First-principles data

When the In-Sn-Bi compound In6SnBi (space group P4/mmm, No. 123) is calculated with DFT-r2SCAN, the plasma frequency is 7.74 eV, the rms Fermi velocity is 11.6 ×10⁵ m/s, the resistivity times mean free path is 10.1 ×10⁻¹⁶ Ω m², the lowest plasma frequency is 7.06 eV, the highest plasma frequency is 8.06 eV and the resistivity times mean free path along best axis is 9.57 ×10⁻¹⁶ Ω m². When IrGaGe2 (iridium gallium germanide) (space group Cmcm, No. 63) is calculated with DFT-r2SCAN, the plasma frequency is 3.21 eV, the rms Fermi velocity is 5.86 ×10⁵ m/s, the resistivity times mean free path is 32.6 ×10⁻¹⁶ Ω m², the lowest plasma frequency is 1.78 eV, the highest plasma frequency is 3.98 eV and the resistivity times mean free path along best axis is 24.5 ×10⁻¹⁶ Ω m². We ran DFT-r2SCAN on Ti2FeRh2CuAl2 (space group P-4m2) and found that its plasma frequency is 3.53 eV, its rms Fermi velocity is 3.72 ×10⁵ m/s, its resistivity times mean free path is 14.9 ×10⁻¹⁶ Ω m², its lowest plasma frequency is 3.46 eV, its highest plasma frequency is 3.57 eV and its resistivity times mean free path along best axis is 14.8 ×10⁻¹⁶ Ω m². When YCoRuB2 (yttrium cobalt ruthenium boride) (space group I-4m2, No. 119) is calculated with DFT-r2SCAN, the plasma frequency is 2.68 eV, the rms Fermi velocity is 4.40 ×10⁵ m/s, the resistivity times mean free path is 31.1 ×10⁻¹⁶ Ω m², the lowest plasma frequency is 1.90 eV, the highest plasma frequency is 3.00 eV and the resistivity times mean free path along best axis is 25.6 ×10⁻¹⁶ Ω m². When Sc2Hf2N3 (space group C2/m) is calculated with DFT-r2SCAN, the plasma frequency is 3.04 eV, the rms Fermi velocity is 3.81 ×10⁵ m/s, the resistivity times mean free path is 21.5 ×10⁻¹⁶ Ω m², the lowest plasma frequency is 2.93 eV, the highest plasma frequency is 3.21 eV and the resistivity times mean free path along best axis is 20.9 ×10⁻¹⁶ Ω m². We ran DFT-r2SCAN on DyMn2Si2 (dysprosium manganese silicide) (space group I4/mmm, No. 139) and found that its plasma frequency is 3.34 eV, its rms Fermi velocity is 4.26 ×10⁵ m/s, its resistivity times mean free path is 19.1 ×10⁻¹⁶ Ω m², its lowest plasma frequency is 3.21 eV, its highest plasma frequency is 3.59 eV and its resistivity times mean free path along best axis is 17.9 ×10⁻¹⁶ Ω m². We ran DFT-r2SCAN on Ba2Ag6In (space group P-3m1) and found that its plasma frequency is 3.97 eV, its rms Fermi velocity is 5.97 ×10⁵ m/s, its resistivity times mean free path is 20.6 ×10⁻¹⁶ Ω m², its lowest plasma frequency is 3.91 eV, its highest plasma frequency is 4.00 eV and its resistivity times mean free path along best axis is 19.2 ×10⁻¹⁶ Ω m². When the Sc-Zn-In-Ga compound ScZnInGa (space group Pmmm, No. 47) is calculated with DFT-r2SCAN, the plasma frequency is 5.62 eV, the rms Fermi velocity is 8.70 ×10⁵ m/s, the resistivity times mean free path is 14.3 ×10⁻¹⁶ Ω m², the lowest plasma frequency is 5.37 eV, the highest plasma frequency is 5.80 eV and the resistivity times mean free path along best axis is 13.8 ×10⁻¹⁶ Ω m². We ran DFT-r2SCAN on the Hf-Nb-Ni compound HfNbNi14 (space group P4/mmm, No. 123) and found that its plasma frequency is 2.59 eV, its rms Fermi velocity is 2.09 ×10⁵ m/s, its resistivity times mean free path is 21.1 ×10⁻¹⁶ Ω m², its lowest plasma frequency is 1.99 eV, its highest plasma frequency is 2.84 eV and its resistivity times mean free path along best axis is 18.9 ×10⁻¹⁶ Ω m². When ZnIn5 (space group P-6m2) is calculated with DFT-r2SCAN, the plasma frequency is 8.96 eV, the rms Fermi velocity is 13.3 ×10⁵ m/s, the resistivity times mean free path is 8.53 ×10⁻¹⁶ Ω m², the lowest plasma frequency is 8.49 eV, the highest plasma frequency is 9.19 eV and the resistivity times mean free path along best axis is 8.21 ×10⁻¹⁶ Ω m². We ran DFT-r2SCAN on La3NiSi3 (lanthanum nickel silicide) (space group Imm2, No. 44) and found that its plasma frequency is 1.85 eV, its rms Fermi velocity is 2.21 ×10⁵ m/s, its resistivity times mean free path is 35.5 ×10⁻¹⁶ Ω m², its lowest plasma frequency is 1.01 eV, its highest plasma frequency is 2.41 eV and its resistivity times mean free path along best axis is 23.0 ×10⁻¹⁶ Ω m². When Sc3BiSb2 (scandium bismuth antimonide) (space group C2/c, No. 15) is calculated with r²SCAN+rVV10, the plasma frequency is 2.64 eV, the rms Fermi velocity is 6.80 ×10⁵ m/s, the resistivity times mean free path is 49.2 ×10⁻¹⁶ Ω m², the lowest plasma frequency is 2.59 eV, the highest plasma frequency is 2.68 eV and the resistivity times mean free path along best axis is 47.7 ×10⁻¹⁶ Ω m².